Simulation summary

## PbFe2F6 in P-31m
MS-PBEl results
theoretical band gap: 0.00 eV

## In$_{2}$Ga$_{2}$AsSb$_{3}$ in R$\bar{3}$m, -2.25% uniaxial strain along [0001]
AM05 results
theoretical band gap: 0.00 eV

## BaMgAg$_{2}$Nb$_{2}$O$_{8}$ in P$\bar{3}$
DFT-HSE06 results
theoretical band gap: 3.99 eV

## SbNiF$_{6}$ in R$\bar{3}$
BLYP+SOC results
theoretical band gap: 0.00 eV

## titanium niobium nitride TiNbN$_{2}$ in P4/mmm, +0.8% biaxial strain in the (001) plane
vdW-DF-cx results
theoretical band gap: 0.00 eV

## SnGe$_{4}$SiN$_{8}$ in Pm, +3.6% shear strain between [100] and [010]
HSE06@PBE results
theoretical band gap: 3.33 eV

## C$_{24}$H$_{12}$Cl$_{4}$N$_{4}$O$_{2}$S$_{8}$ in P$\bar{1}$, at 1.5 GPa
HSE06+D3(BJ) results
theoretical band gap: 0.00 eV

## scandium rhodium hydride ScRhH$_{6}$ in R$\bar{3}$m
DFT-HSE06 results
theoretical band gap: 0.71 eV

## Ir-Co-Al compound IrCoAl$_{2}$ in P4/mmm, +3% biaxial strain in the (001) plane
DFT-PBEsol results
theoretical band gap: 0.00 eV

## lanthanum oxide LaO$_{3}$ in Cmcm
BLYP results
theoretical band gap: 0.00 eV

## Ag$_{2}$ScAlSTe$_{3}$ in P1, on the lattice of Ag2AlGaSTe3
DFT-HSE06 results
theoretical band gap: 2.21 eV

## Ba3SnF2 in Cmcm, at 1 GPa
DFT-PBEsol results
theoretical band gap: 0.80 eV

## lanthanum nickel hafnium oxide La$_{2}$NiHfO$_{6}$ in R$\bar{3}$
HSEsol results
remark: not the ground state
theoretical band gap: 4.93 eV

## Li-Nb-Ir-Tl compound LiNbIrTl in F$\bar{4}$3m
HSE12 results
theoretical band gap: 1.61 eV

## yttrium gold telluride YAuTe$_{2}$ in P$\bar{3}$m1, on the lattice of YAgTe2
B1WC results
theoretical band gap: 0.69 eV

## La-Ni-Ru-In compound LaNiRuIn$_{2}$ in P4/nmm
vdW-DF results
theoretical band gap: 0.00 eV

## lanthanum silver aluminum silicide La$_{2}$Ag$_{4}$Al$_{3}$Si in P$\bar{4}$m2
DFT-PBEsol results
theoretical band gap: 0.00 eV

## Fe-Rh-Pt-Au compound FeRhPtAu$_{5}$ in Pmm2
DFT-HSE06 results
theoretical band gap: 0.00 eV

## cubic TiS$_{2}$ in Fd$\bar{3}$m, -2.4% uniaxial strain along [001]
ωB97X results
theoretical band gap: 4.18 eV
measured: unstrained TiS2 (C6 (CdI2 type), P-3m1): optical gap 0.7 eV (298 K, near-stoichiometric, slightly Ti-rich)

## Sb$_{4}$Ta$_{2}$O$_{11}$ in P$\bar{1}$, +3% biaxial strain in the (001) plane, other dimensions held
r2SCANh results
theoretical band gap: 3.80 eV

## Si$_{5}$Ge$_{3}$C$_{2}$ in Cm, at 12 GPa
SOGGA results
theoretical band gap: 0.00 eV

## Mg$_{3}$CdPbSeTe$_{4}$ in Cm, on the lattice of Mg3CdHgSeTe4
DFT (LDA) results
theoretical band gap: 1.46 eV

## titanium gallium oxide Ti$_{6}$Ga$_{2}$O in Fm$\bar{3}$m
HISS+SOC results
theoretical band gap: 0.38 eV

## cadmium mercury zinc telluride CdHgZn$_{2}$Te$_{4}$ in Pm, -1.2% biaxial strain in the (001) plane
DFT-HSE06 results
theoretical band gap: 1.27 eV

## Mg$_{4}$CdS$_{3}$Se$_{2}$ in R3m
DFT-HSE06 results
theoretical band gap: 2.13 eV

## HfZr3Mo2Si4 in Imma
DFT-HSE06 results
theoretical band gap: 0.00 eV

## Ir-Hg-Tl compound Ir$_{4}$HgTl$_{3}$ in P4/mmm
SCAN results
theoretical band gap: 0.00 eV

## tantalum gallium selenide Ta$_{2}$GaSe$_{2}$ in R$\bar{3}$m, -0.75% biaxial strain in the (0001) plane
OFR2 results
theoretical band gap: 0.00 eV

## Ge$_{2}$S$_{3}$H$_{2}$ in R$\bar{3}$, +1.5% biaxial strain in the (0001) plane, other dimensions held
evGW@r2SCAN results
theoretical band gap: 5.30 eV

## Al-Ni compound Al$_{3}$Ni$_{4}$ in I4/mmm
DFT (LDA) results
theoretical band gap: 0.00 eV

## C4H6N4O3S2 in P-1
HISS results
theoretical band gap: 5.02 eV

## magnesium zinc sulfide MgZnS$_{2}$ in P3m1
DFT-HSE06 results
theoretical band gap: 3.64 eV